At the r2SCAN+rVV10 level, a Ga atom (in C4H10Ga; bonded to 2 C, and to 4 Mo of the surface) of reacted GaEt3 (split into C4H10Ga (on Mo) and C2H5 (on Mo)) on bare Mo(110) surface (at a coverage of 0.89/nm²) (remark: other products may be lower) shows a shortest Ga–C bond length of 1.99 Å, a d_max(Ga–C) of 2.22 Å, a d_min(Ga_ads–Mo_surf) of 2.65 Å, a d_max(Ga–Mo_surf) of 3.06 Å and a height above the topmost non-hydrogen atom of the adsorbate-free surface of 2.1 Å.